## non-crystalline Si<sub>3</sub>N<sub>4</sub> with 4.3 surface NH<sub>2</sub> and 4.3 surface NH per square nanometer, reaction N-H* + Ru(acac)2(CO)2 → N-Ru(acac)(CO)2* + Hacac (Ru(acac)2(CO)2 = bis(acetylacetonato)dicarbonylruthenium), 2.33 nm² cell
ωB97M-V//r2SCAN+rVV10 results
remark: not checked against measurements; its edge-sharing tetrahedra may be unusually reactive; one patch of a glass that a learned potential made; the slab has a lower form
reaction energy from the separated reactants to the adsorbed products: -0.06 eV
reaction energy including product desorption, relative to the separated reactants: 1.21 eV
reaction energy for desorption of the gaseous product: 1.27 eV

## Si<sub>0.5</sub>Ge<sub>0.5</sub>(100) with Si–Ge dimers each carrying OH on the Si and H on the Ge, the OH alternating sides along the row, reaction MoF6 → MoF6* (in which the surface's Si-Ge bond parts), 1.22 nm² cell
optB88-vdW//r2SCAN+rVV10 results
remark: not checked against measurements; one random arrangement of the alloy; other bonds change too; the path was followed in a higher electronic state
reaction energy from the separated reactants to the adsorbed products: -1.75 eV

## pristine Mo(110), reaction C4H10N* + H2 → BuNH2 + H* at a full inhibitor layer of butylamine (bound by BuNH2 → C4H10N* + ½ H2; 5.9 per nm²), 1.54 nm² cell
rev-vdW-DF2//r2SCAN+rVV10 results
remark: r2SCAN+rVV10 missed its lab check on layers' densities and losses
reaction energy from the separated reactants to the adsorbed products: -0.21 eV
reaction energy including product desorption, relative to the separated reactants: 0.84 eV
reaction energy for desorption of the gaseous product: 1.06 eV

## amorphous Si2N2O with 1.7 NH2, 3.4 OH and 3.4 NH per nm², reaction N-H* + RuCp2 → N-Ru(C5H5)* + CpH (RuCp2 = bis(cyclopentadienyl)ruthenium), 1.18 nm² cell
optB88-vdW//r2SCAN+rVV10 results
remark: not checked against measurements; its edge-sharing tetrahedra may be unusually reactive; one patch of a glass that a learned potential made; the slab has a lower form
reaction energy from the separated reactants to the adsorbed products: 0.66 eV
reaction energy including product desorption, relative to the separated reactants: 2.36 eV
reaction energy for desorption of the gaseous product: 1.71 eV

## disordered RuO2 layer on Ru(0001), with 3.8 OH per nm² (a model of ruthenium's native oxide), reaction C2H3O2* → C2H3O* + O* at a full inhibitor layer of acetic acid (bound by AcOH + OH* → C2H3O2* + H2O; 3.8 per nm²), 1.57 nm² cell
r2SCAN+rVV10 results
remark: this method missed its lab check on layers' densities and losses; its electronic state is in doubt; one patch of a glass that a learned potential made; the products may lie far above their lowest places
reaction energy to the adsorbed products: 1.71 eV

## monoclinic HfO<sub>2</sub>(-111) hydroxylated to 2.3 OH/nm² at terminal sites and 2.3 OH/nm² at bridging sites, reaction O-H* + MoCl5 → O-MoCl4* + HCl at a full inhibitor layer of (dimethylamino)trimethylsilane (bound by SiMe3(NMe2) + H* → SiC3H9* + C2H7N; 3.1 per nm²), less one molecule per cell,, 1.31 nm² cell
rev-vdW-DF2//r2SCAN+rVV10 results
remark: not checked against measurements; the reference layer relaxed to a lower form
reaction energy including product desorption, relative to the separated reactants: 0.01 eV

## bare Ru(0001), reaction HfCl4 → HfCl3* + Cl* at a full inhibitor layer of (dimethylamino)dimethyl(3,3,3-trifluoropropyl)silane (bound by SiMe2(C2H4CF3)(NMe2) → SiC7H15NF3* + ½ H2; 1.9 per nm²), less one molecule per cell,, 1.57 nm² cell
optB88-vdW//r2SCAN+rVV10 results
remark: not checked against measurements; the inhibitors move aside, over an unknown barrier
reaction energy from the separated reactants to the adsorbed products: -2.66 eV

## hydroxylated monoclinic ZrO2(-111), with 4.5 bridging OH per nm², reaction O-H* + Zr(NMe2)4 → O-Zr(NMe2)3* + HNMe2 (Zr(NMe2)4 = tetrakis(dimethylamido)zirconium) at a full inhibitor layer of butanethiol (bound by BuSH + OH* → C4H9S* + H2O; 3.0 per nm²), 1.33 nm² cell
r2SCAN+rVV10 results
remark: not checked against measurements; other bonds change too
reaction energy from the separated reactants to the adsorbed products: -1.11 eV
reaction energy including product desorption, relative to the separated reactants: -1.47 eV

## hydroxylated hexagonal La<sub>2</sub>O<sub>3</sub>(0001) (10.0 OH/nm²), reaction [C4H9S]* + Ru(tmm)(CO)3 → [C4H9S]Ru(tmm)(CO)2* + CO (Ru(tmm)(CO)3 = tricarbonyl(trimethylenemethane)ruthenium) at a full inhibitor layer of butanethiol (bound by BuSH + OH* → C4H9S* + H2O; 5.8 per nm²), less one molecule per cell,, 1.20 nm² cell
optB88-vdW//r2SCAN+rVV10 results
remark: not checked against measurements; other bonds change too; the slab has a lower form; the surface has many forms, and lower ones may exist
reaction energy from the separated reactants to the adsorbed products: 1.67 eV
reaction energy including product desorption, relative to the separated reactants: 1.71 eV

## bare Pt(111), reaction [C5H4N]* + MoO2Cl2 → Cl* + [C5H4N]MoO2Cl* at a full inhibitor layer of pyridine (bound by pyridine → C5H4N* + ½ H2; 4.2 per nm²), 1.67 nm² cell
optB88-vdW//r2SCAN+rVV10 results
remark: not checked against measurements
reaction energy from the separated reactants to the adsorbed products: 0.42 eV

## bare W(110), reaction AlMe2(OiPr) → AlMe(OiPr)* + Me* (AlMe2(OiPr) = isopropoxodimethylaluminium) at a full inhibitor layer of butanethiol (bound by BuSH → C4H9S* + ½ H2; 6.1 per nm²), less one molecule per cell,, 1.48 nm² cell
optB88-vdW//r2SCAN+rVV10 results
remark: not checked against measurements; the inhibitors move aside, over an unknown barrier; the reference layer relaxed to a lower form
reaction energy from the separated reactants to the adsorbed products: -0.66 eV

## pristine TiN(100), reaction Ru(tmm)(CO)3 → Ru(tmm)(CO)2* + CO* (Ru(tmm)(CO)3 = tricarbonyl(trimethylenemethane)ruthenium) at a full inhibitor layer of benzaldehyde (bound by benzaldehyde → benzaldehyde*; 2.2 per nm²), less one molecule per cell,, 1.78 nm² cell
rev-vdW-DF2//r2SCAN+rVV10 results
remark: not checked against measurements
reaction energy from the separated reactants to the adsorbed products: -0.38 eV